With rMS-RPBEl, we obtain for Ag4Zn2InGa (space group Cmmm) (+1.5% strain applied along the [001] axis) (remark: doubtful: it relaxed to a cell whose proportions differ from the given one's by over 8%) a DOS near EF (about ±0.2 eV) of 0.257 states/eV per atom, a strain energy per atom of -0.698 meV per atom and a uniaxial stress σ (positive in tension) of -0.361 GPa.

With DFT-r2SCAN, we obtain for Ba2FeLi (space group R3m) (remark: not the ground state; doubtful: the run may have ended in a false, metastable or unconverged electronic or spin state) a DOS near EF (about ±0.2 eV) of 0.972 states/eV per atom, a ⟨vF⟩ of 2.238 10⁵ m/s and a spin polarization near EF of -21.67 %.